Simulation summary

Task: estimate the r2SCAN meta-GGA result for an In atom (bonded to 6 O at 2.13 to 2.30 Å) in a-In–Ga–Zn–O with cation ratio In:Ga:Zn = 4:1:1 (no defects, quench #7) (remark: such values missed their lab check, which had only other elements; a learned potential made the glass).
Answer: ¹¹⁵In C_Q 142 MHz and quadrupolar asymmetry parameter ηQ 0.71

Task: estimate the LAK on r²SCAN geometries result for an In atom (bonded to 5 O; 2.59 Å from the defect) at an O vacancy (charge +2; the missing O was bonded to 4 In; nearest metals In at 2.3 Å, In at 2.4 Å, In at 2.6 Å, In at 2.7 Å and Ga at 3.3 Å) in a-In–Ga–Zn–O with cation ratio In:Ga:Zn = 3:2:1 (remark: such values missed their lab check, which had only other elements; a learned potential made the glass; the structure isn't a minimum in HSE06).
Answer: ¹¹⁵In C_Q 175 MHz

Q: What does HSE06 on r²SCAN geometries give for an In atom (bonded to 5 O and 1 H; to 6 O without the defect; 2.06 Å from the defect) at an O vacancy holding one H (charge -1; as H on metal; the missing O was bonded to 1 In and 2 Zn; nearest metals Zn at 1.8 Å, Zn at 2.0 Å, In at 2.1 Å, In at 3.3 Å and Ga at 3.4 Å) in a-In–Ga–Zn–O with cation ratio In:Ga:Zn = 3:1:2 (remark: such values missed their lab check, which had only other elements; a learned potential made the glass; it may ionize in a larger cell; metals trap two of the electrons, and in HSE06 such forms are almost never as stable as charge +1)?
A: The ¹¹⁵In C_Q is -209 MHz.

Task: estimate the HSE06 on r²SCAN geometries result for an In atom (bonded to 5 O; 2.77 Å from the defect) at interstitial H (charge +1; as a hydroxyl; nearest metals Ga at 2.6 Å, In at 2.7 Å, In at 2.8 Å, In at 2.8 Å and Ga at 3.1 Å) in a-InGaO (In:Ga = 2:1) (remark: such values missed their lab check, which had only other elements; a learned potential made the glass).
Answer: ¹¹⁵In C_Q 113 MHz